Formula & Functional & Remark & V_Ti migration barrier along [1$\bar{2}$10] [eV] & V_Ti migration barrier along [10$\bar{1}$$\bar{1}$] [eV] \\
\hline
self-diffusion within the plane of the (10$\bar{1}$2)[1$\bar{2}$10] symmetric tilt grain boundary of Ti (hcp) & RPBE & the same calculation in r2SCAN missed its lab check; not relaxed in its magnetic state & 0.50 & 0.65 \\